Simulation summary

Within rev-vdW-DF2, SiH3CH3 adsorbed on Si-terminated tetragonal MoSi2(112) precovered with 6.5 CH3 per nm² (1.24 nm² cell) (remark: the surface itself rearranges; the layer rearranges into a lower form than its reference; may include a further rebuilding of the surface) is found to have a net charge of the adsorbed species by Bader analysis of 0.00 e, a Δφ on adsorption of 0.06 eV and a largest harmonic frequency of the adsorbed species of 3026 cm-1.